r²SCAN+SOC predicts that HfZrAg intermetallic in #123 has an E_f of -0.1 eV/atom.
HSE predicts that a neutral missing Sn atom in strontium lead tin oxide (SrPbSn₂O₆) in #44 (30-atom cell, from the pure elements) has a formation energy E_f of 7.1 eV.
HSE predicts that a neutral Ni vacancy (site 5 of 7) in CoNi7Ge4 in Pm (24-atom cell, from the pure elements) (remark: doubtful: it includes the strain energy of another functional's geometry) has a formation energy E_f of 0.8 eV.
GGA-PBEsol predicts that a film, in (001) orientation, of Ir₂In₅ intermetallic (about 11 Å thick, with Zn for the outermost In) has a mean NN distance of 2.620 Å, a vertical distance between the top and bottom atoms of 10.22 Å and a distance from a substituted site to the nearest host atom in the film of 2.642 Å.